Computed values

[OFR2] Co3Pt2Ni (P3m1, No. 156): net magnetization = 1.11 μB per atom
[HSE06] Mo2AuSe4 (Fd-3m, No. 227) (remark: not the ground state): net magnetization = 0.71 μB per atom
[r2SCAN] ZrVMoN3 (I4mm, No. 107), on the lattice of ZrTiMoN3 (remark: doubtful: the cells may be in different spin or electronic states, so their differences needn't come from the stated change): net magnetization = 0.13 μB per atom
[PBEsol] Mn5Co3PtNi (P4mm) (remark: doubtful): net magnetization = 2.15 μB per atom
[vdW-DF-cx] TiRhCoTl (I-4m2): net magnetization = 0.00 μB per atom
[HSE06] NaEuAg2Cu2Ge4 (C222, No. 21): net magnetization = 0.69 μB per atom
[LDA] Nb2WVO8 (Cmmm) (remark: not the ground state): net magnetization = 0.16 μB per atom
[LDA] MnTiCl6 (R-3, No. 148), +3.38% shear strain between [11-20] and [0001]: net magnetization = 0.62 μB per atom
[HISS] Cu2MnTiS4 (Fmm2, No. 42): net magnetization = 0.00 μB per atom
[r2SCAN0] CaMo2O4 (I4_1/amd, No. 141): net magnetization = 0.00 μB per atom
[WC] Fe3Mo (Pm-3n, No. 223), on the lattice of CrFe3: net magnetization = 1.36 μB per atom
[PBEsol] NiCuIr (Imma, No. 74), at 4.5 GPa: net magnetization = 0.18 μB per atom
[PBEsol] Co8Fe4AlSi3 (Pm-3m, No. 221), +1.5% biaxial strain in the (001) plane: net magnetization = 1.31 μB per atom
[r2SCAN] YCr2Ge2 (I4/mmm), on the lattice of YCr2Si2: net magnetization = 0.00 μB per atom
[r2SCAN] NbMn4Mo5 (P4/mmm, No. 123) (remark: doubtful): net magnetization = 0.58 μB per atom
[PBEsol] UFeGa (P-62m), +0.8% uniaxial strain along [0001]: net magnetization = 0.17 μB per atom
[PBEsol] TiTaO4 (I-4m2): net magnetization = 0.12 μB per atom
[SOGGA] LiFeO3 (R-3): net magnetization = 0.00 μB per atom
[LDA] Fe2InTaO6 (R3, No. 146): net magnetization = 0.01 μB per atom
[MS-B86bl] Cs2RbCrF6 (Fm-3m, No. 225): net magnetization = 0.30 μB per atom
[HSE06] Fe7Co2Al3 (C2/m): net magnetization = 1.78 μB per atom
[LDA+U] TlUF6 (R-3): net magnetization = 0.12 μB per atom
[PBEsol] FePd5Sb (P4/mmm), -0.75% uniaxial strain along [110]: net magnetization = 0.00 μB per atom
[PBEsol] Gd4PtHg2Ga (Pmmm, No. 47), -2.25% uniaxial strain along [010], other dimensions held: net magnetization = 3.57 μB per atom